Relaxed structures from a DFT study of these cases:
- the reaction Al(dmae)2* + F* + Hdmae(g) → Al(dmae)3* + HF(g) (dmae = 2-dimethylaminoethoxide) at a top Al atom (originally bonded to 5 F) on α-AlF3(01-12) at its fivefold site
- the reaction Al(dmae)3* → Al vacancy + Al(dmae)3(g) (dmae = 2-dimethylaminoethoxide) at a top Al atom (originally bonded to 5 F) on α-AlF3(01-12) at its fivefold site
- the reaction Al* + 3 F* → Al vacancy + AlF3(g) at a top Al atom (originally bonded to 5 F) on α-AlF3(01-12) at its fivefold site
- the reaction Al* + 3 F* + 3 Hdmae(g) → Al vacancy + Al(dmae)3(g) + 3 HF(g) (dmae = 2-dimethylaminoethoxide) at a top Al atom (originally bonded to 5 F) on α-AlF3(01-12) at its fivefold site
- the vacancy left by removing a top Al atom (originally bonded to 5 F) and 3 F on α-AlF3(01-12) at its fivefold site
- the etch reaction AlF3(s) + 3 Hdmae(g) → Al(dmae)3(g) + 3 HF(g) (dmae = 2-dimethylaminoethoxide) of bulk AlF3 (R-3c)
- a top Al atom (originally bonded to 5 F) carrying 2 dmae (the surface has 2 F fewer; dmae = 2-dimethylaminoethoxide) on α-AlF3(01-12) at its fivefold site
- a top Al atom (originally bonded to 5 F) carrying 3 dmae (the surface has 3 F fewer; dmae = 2-dimethylaminoethoxide) on α-AlF3(01-12) at its fivefold site

They can include metastable forms and reference structures, such as a clean host or a free molecule. Learned potentials proposed many of the starting structures, and made any amorphous part.

A slab (Al48C12F141H30N3O3), relaxed in r2SCAN+rVV10 with the first 56 atoms held:
237
Lattice="13.872 0 0 0.5614 13.8607 0 0 0 30" pbc="T T F"
F 6.68 0.451 6
F 13.616 0.451 6.001
F 3.353 3.916 6
F 10.285 3.914 6.001
F 6.958 7.379 6.001
F 13.898 7.383 6
F 3.633 10.847 6
F 10.57 10.849 6
F 1.965 0.369 7.363
F 8.901 0.369 7.363
F 3.991 1.794 7.396
F 10.927 1.794 7.397
F 5.574 3.834 7.363
F 12.509 3.834 7.362
F 0.663 5.26 7.395
F 7.6 5.259 7.396
F 2.246 7.3 7.363
F 9.181 7.299 7.362
F 4.272 8.725 7.396
F 11.207 8.725 7.395
F 5.854 10.765 7.363
F 12.791 10.765 7.363
F 0.944 12.19 7.396
F 7.88 12.19 7.396
Al 0.153 0.141 7.579
Al 7.089 0.141 7.579
Al 3.762 3.606 7.579
Al 10.697 3.606 7.58
Al 0.434 7.072 7.579
Al 7.37 7.071 7.579
Al 4.042 10.536 7.579
Al 10.978 10.537 7.579
Al 3.605 0.18 7.966
Al 10.541 0.18 7.967
Al 0.277 3.646 7.966
Al 7.214 3.645 7.967
Al 3.886 7.111 7.966
Al 10.822 7.111 7.965
Al 0.559 10.576 7.966
Al 7.494 10.576 7.966
F 6.93 1.913 8.076
F 13.866 1.913 8.076
F 2.002 3.298 8.083
F 8.938 3.297 8.086
F 3.603 5.378 8.076
F 10.539 5.378 8.075
F 5.611 6.763 8.085
F 12.546 6.763 8.082
F 7.211 8.843 8.075
F 14.147 8.843 8.077
F 2.283 10.227 8.084
F 9.219 10.228 8.083
F 3.883 12.308 8.076
F 10.819 12.308 8.077
F 5.891 13.693 8.084
F 12.827 13.693 8.084
F 4.152 3.331 9.408
F 7.758 6.797 9.407
F 11.353 10.248 9.401
F 4.43 10.254 9.413
F 1.073 13.752 9.447
F 11.049 3.372 9.466
F 0.771 6.814 9.466
F 8.013 13.769 9.459
F 3.338 0.626 9.609
F 10.257 0.648 9.606
F 13.817 4.034 9.618
F 6.938 4.06 9.628
F 3.563 7.543 9.608
F 10.53 7.52 9.625
F 7.155 11.016 9.603
F 14.104 10.972 9.609
F 4.289 5.481 10.832
F 5.733 7.538 10.845
F 7.876 8.959 10.849
F 2.412 10.97 10.834
F 9.33 10.992 10.829
F 4.591 12.397 10.842
F 11.509 12.416 10.821
F 0.676 2.004 10.927
F 2.112 4.035 10.869
F 0.921 8.904 10.926
F 5.498 0.629 10.95
F 12.406 0.61 10.954
F 7.625 2.031 10.974
F 9.085 4.106 10.967
F 11.198 5.485 10.987
F 12.661 7.524 11.007
Al 3.876 3.74 11.105
Al 7.474 7.22 11.1
Al 4.155 10.67 11.123
Al 11.09 10.689 11.092
Al 0.298 0.254 11.216
Al 7.235 0.281 11.231
Al 10.817 3.742 11.216
Al 0.555 7.175 11.243
Al 3.77 0.27 11.328
Al 10.688 0.288 11.322
Al 4.02 7.206 11.335
Al 0.693 10.649 11.329
Al 7.615 10.691 11.319
Al 0.397 3.717 11.357
Al 7.359 3.762 11.372
Al 10.938 7.227 11.364
F 3.509 2.044 11.609
F 5.604 3.441 11.617
F 12.513 3.402 11.635
F 7.087 5.531 11.611
F 14.021 5.465 11.599
F 2.293 6.844 11.611
F 9.18 6.91 11.603
F 3.776 8.967 11.612
F 10.682 8.992 11.616
F 5.872 10.34 11.607
F 12.789 10.342 11.584
F 7.376 12.432 11.628
F 14.314 12.401 11.593
F 2.6 13.764 11.555
F 9.518 13.775 11.556
F 10.405 2.052 11.656
F 3.534 4.269 12.801
F 7.182 7.712 12.834
F 10.722 11.181 12.805
F 0.119 0.666 12.935
F 3.846 11.137 12.865
F 7.107 0.647 13.018
F 0.319 7.462 13.024
F 1.137 10.315 12.993
F 4.758 13.809 13.012
F 11.531 13.827 13.039
F 0.639 3.518 13.123
F 7.846 3.56 13.087
F 10.605 4.232 13.087
F 4.454 6.939 13.051
F 11.197 6.973 13.122
F 7.98 10.424 13.052
F 2.233 0.705 14.222
F 5.748 4.248 14.218
F 12.92 11.081 14.171
F 1.347 12.394 14.182
F 4.385 2.183 14.262
F 11.173 2.145 14.389
Al 4.033 3.891 14.394
F 7.958 5.669 14.394
F 2.433 7.519 14.391
F 4.541 9.09 14.44
Al 11.211 10.885 14.416
Al 7.544 7.381 14.467
F 11.458 9.131 14.503
Al 4.204 10.835 14.525
F 5.968 11.078 14.474
F 0.851 5.461 14.636
F 9.29 7.739 14.592
F 8.174 12.534 14.555
Al 0.548 0.243 14.708
F 9.155 0.665 14.691
Al 3.889 0.428 14.786
Al 7.367 0.44 14.821
Al 10.978 0.379 14.829
Al 10.816 3.883 14.785
Al 0.697 7.295 14.826
Al 0.812 10.79 14.784
F 13.229 13.772 14.787
Al 7.453 3.923 14.86
Al 4.141 7.321 14.887
Al 11.063 7.389 14.886
F 0.416 9.05 14.944
Al 7.731 10.813 14.859
F 5.635 0.056 15.002
F 6.975 2.189 14.954
F 2.419 3.46 14.953
Al 0.596 3.73 14.976
F 9.557 10.522 14.98
F 0.241 2.012 15.055
F 3.857 5.489 15.108
F 5.965 6.989 15.067
F 12.759 7.007 15.064
F 7.356 9.017 15.072
F 2.611 10.453 15.141
F 4.091 12.489 15.131
F 11.093 12.446 15.171
O 12.574 4.007 15.396
O 10.525 5.674 15.446
O 9.165 3.379 15.522
F 14.183 11.145 16.344
F 1.491 13.772 16.308
F 3.682 1.002 16.363
F 6.948 4.461 16.395
F 11.168 0.719 16.492
F 0.92 7.15 16.509
F 3.969 7.665 16.512
F 7.532 11.015 16.527
H 8.902 6.323 16.599
C 9.887 5.859 16.721
C 9.137 2.68 16.825
C 12.426 3.719 16.813
N 7.593 0.522 16.895
H 10.01 2.039 16.864
N 10.949 8.016 16.921
H 12.335 9.641 16.938
H 12.407 2.636 16.959
N 0.938 3.793 17.045
H 2.083 5.596 17.025
H 8.858 8.486 16.999
H 9.927 9.876 16.972
H 10.163 13.704 17.125
H 2.005 1.967 17.201
H 7.012 2.519 17.242
H 11.477 4.118 17.179
H 9.687 4.913 17.2
H 13.062 8.058 17.208
H 8.904 12.436 17.163
H 5.514 0.835 17.281
C 7.911 1.921 17.338
H 3.007 4.085 17.288
H 13.591 5.446 17.353
C 12.19 8.673 17.417
C 9.811 8.87 17.351
H 6.623 13.009 17.373
H 0.288 1.793 17.474
C 2.086 4.622 17.5
C 9.168 13.447 17.455
C 6.319 0.181 17.597
C 1.137 2.444 17.647
H 9.237 3.444 17.599
C 13.558 4.374 17.559
H 11.77 6.239 17.649
C 10.787 6.702 17.582
H 8.122 1.844 18.414
H 9.794 8.91 18.443
H 12.102 8.835 18.496
H 9.134 13.515 18.548
H 13.47 4.209 18.64
H 2.014 4.754 18.584
H 10.387 6.823 18.594
H 6.478 0.285 18.675
H 1.296 2.572 18.722

A slab (Al48C12F141H30N3O3), relaxed in r2SCAN+rVV10 with the first 56 atoms held:
237
Lattice="13.872 0 0 0.5614 13.8607 0 0 0 30" pbc="T T F"
F 6.68 0.451 6
F 13.616 0.451 6.001
F 3.353 3.916 6
F 10.285 3.914 6.001
F 6.958 7.379 6.001
F 13.898 7.383 6
F 3.633 10.847 6
F 10.57 10.849 6
F 1.965 0.369 7.363
F 8.901 0.369 7.363
F 3.991 1.794 7.396
F 10.927 1.794 7.397
F 5.574 3.834 7.363
F 12.509 3.834 7.362
F 0.663 5.26 7.395
F 7.6 5.259 7.396
F 2.246 7.3 7.363
F 9.181 7.299 7.362
F 4.272 8.725 7.396
F 11.207 8.725 7.395
F 5.854 10.765 7.363
F 12.791 10.765 7.363
F 0.944 12.19 7.396
F 7.88 12.19 7.396
Al 0.153 0.141 7.579
Al 7.089 0.141 7.579
Al 3.762 3.606 7.579
Al 10.697 3.606 7.58
Al 0.434 7.072 7.579
Al 7.37 7.071 7.579
Al 4.042 10.536 7.579
Al 10.978 10.537 7.579
Al 3.605 0.18 7.966
Al 10.541 0.18 7.967
Al 0.277 3.646 7.966
Al 7.214 3.645 7.967
Al 3.886 7.111 7.966
Al 10.822 7.111 7.965
Al 0.559 10.576 7.966
Al 7.494 10.576 7.966
F 6.93 1.913 8.076
F 13.866 1.913 8.076
F 2.002 3.298 8.083
F 8.938 3.297 8.086
F 3.603 5.378 8.076
F 10.539 5.378 8.075
F 5.611 6.763 8.085
F 12.546 6.763 8.082
F 7.211 8.843 8.075
F 14.147 8.843 8.077
F 2.283 10.227 8.084
F 9.219 10.228 8.083
F 3.883 12.308 8.076
F 10.819 12.308 8.077
F 5.891 13.693 8.084
F 12.827 13.693 8.084
F 4.158 3.342 9.409
F 0.817 6.806 9.413
F 7.749 6.804 9.42
F 11.33 10.238 9.449
F 4.426 10.275 9.421
F 11.046 3.381 9.489
F 1.086 13.75 9.453
F 7.991 13.761 9.462
F 3.325 0.619 9.616
F 10.173 0.659 9.559
F 6.921 4.06 9.622
F 13.803 4.063 9.605
F 10.516 7.485 9.635
F 3.57 7.555 9.613
F 7.204 11.002 9.617
F 14.13 11.005 9.612
F 12.404 0.606 10.849
F 2.122 4.077 10.787
F 11.483 12.37 10.767
F 0.658 2.007 10.926
F 4.276 5.508 10.857
F 12.663 7.512 10.896
F 5.74 7.553 10.887
F 0.973 8.949 10.863
F 7.891 8.948 10.88
F 2.426 11.015 10.877
F 4.578 12.429 10.886
F 5.461 0.623 11.003
F 7.592 2.013 10.954
F 9.067 4.079 10.955
F 11.21 5.462 11.017
F 9.362 10.978 10.97
Al 3.865 3.764 11.108
Al 0.552 7.214 11.118
Al 7.492 7.209 11.127
Al 4.171 10.691 11.133
Al 0.271 0.274 11.221
Al 7.214 0.272 11.225
Al 10.675 0.254 11.181
Al 11.12 10.647 11.206
Al 10.8 3.73 11.295
Al 0.408 3.75 11.312
Al 4.023 7.231 11.343
Al 0.713 10.681 11.343
Al 7.633 10.678 11.349
Al 3.73 0.301 11.353
Al 7.347 3.753 11.361
Al 10.956 7.187 11.39
F 10.408 1.994 11.58
F 3.47 2.071 11.604
F 5.581 3.447 11.607
F 12.54 3.405 11.643
F 7.079 5.524 11.609
F 14.041 5.52 11.582
F 2.27 6.902 11.622
F 9.196 6.885 11.635
F 3.769 8.994 11.621
F 5.877 10.343 11.598
F 12.851 10.314 11.597
F 7.367 12.426 11.623
F 14.301 12.426 11.623
F 2.559 13.798 11.593
F 9.512 13.775 11.562
F 10.72 8.935 11.652
F 3.516 4.274 12.821
F 14.095 7.716 12.844
F 11.67 13.662 12.807
F 7.221 7.686 12.874
F 3.896 11.169 12.885
F 0.056 0.627 13.009
F 7.048 0.625 13.001
F 0.916 3.523 12.98
F 10.922 11.031 12.974
F 4.01 0.032 13.094
F 7.779 3.507 13.065
F 10.486 4.141 13.092
F 4.422 6.969 13.071
F 1.158 10.435 13.062
F 7.944 10.426 13.081
F 11.284 6.901 13.161
F 11.107 2.024 13.979
F 12.709 4.173 14.208
F 1.005 5.668 14.23
F 5.692 4.218 14.261
F 7.943 5.612 14.35
F 13.02 11.066 14.344
Al 10.792 0.372 14.39
F 4.223 2.201 14.358
Al 3.971 3.944 14.449
F 2.428 7.624 14.444
F 4.589 9.105 14.424
F 9.085 0.76 14.517
Al 7.595 7.325 14.507
Al 0.688 7.367 14.458
Al 4.27 10.85 14.534
F 6.01 11.087 14.544
F 11.49 8.969 14.578
F 8.175 12.546 14.587
F 1.17 12.554 14.645
F 2.087 0.654 14.68
Al 0.536 3.96 14.738
F 9.345 7.531 14.723
Al 7.312 0.444 14.792
Al 11.04 3.658 14.849
Al 7.48 3.894 14.843
Al 11.29 10.799 14.768
F 12.417 0.138 14.926
Al 0.307 0.453 14.853
Al 3.86 0.454 14.891
F 0.232 2.21 14.941
F 6.902 2.172 14.938
Al 4.19 7.357 14.903
Al 0.84 10.781 14.896
Al 7.789 10.785 14.9
F 10.959 12.62 14.933
F 5.602 0.044 14.998
Al 11.14 7.237 14.972
F 9.536 10.458 14.98
F 2.35 3.628 15.066
F 3.843 5.571 15.13
F 5.983 6.99 15.092
F 12.969 6.999 15.149
F 0.514 8.985 15.069
F 7.423 8.974 15.086
F 2.657 10.481 15.09
F 4.102 12.487 15.196
O 9.166 3.306 15.456
O 10.91 5.45 15.508
O 11.812 2.663 16.171
F 0.315 4.511 16.328
F 6.977 4.465 16.369
F 11.628 10.811 16.434
F 3.83 0.968 16.507
F 3.944 7.769 16.506
F 0.654 10.936 16.562
F 7.585 11.001 16.567
N 7.712 0.527 16.837
C 9.07 2.786 16.814
H 9.798 0.135 16.856
C 11.184 5.349 16.926
H 8.905 8.514 16.944
N 0.051 0.434 16.977
H 9.994 2.249 17.001
N 10.881 7.734 17.022
H 9.327 12.554 16.952
H 12.265 5.392 17.081
H 13.409 12.461 17.105
H 11.845 0.066 17.167
H 0.692 2.438 17.164
H 6.944 2.456 17.185
H 12.543 9.042 17.173
H 10.18 9.73 17.163
H 1.978 12.702 17.203
C 7.892 1.943 17.304
H 10.836 4.394 17.299
H 6.945 12.823 17.349
C 9.441 13.587 17.268
H 2.136 0.47 17.357
H 5.661 0.592 17.394
C 12.396 2.522 17.423
H 9.375 6.328 17.427
C 9.854 8.733 17.423
C 13.762 1.814 17.546
H 9.033 3.64 17.496
C 13.344 13.479 17.473
C 6.546 0.004 17.613
C 10.448 6.447 17.609
H 12.902 7.337 17.557
C 12.173 8.139 17.65
C 1.838 13.711 17.587
H 12.605 3.489 17.901
H 11.696 2.001 18.101
H 8.081 1.878 18.385
H 9.522 13.624 18.359
H 9.719 8.669 18.507
H 13.915 1.722 18.631
H 13.378 13.468 18.568
H 6.779 0.073 18.68
H 10.616 6.449 18.692
H 12 8.341 18.711
H 1.71 13.655 18.672
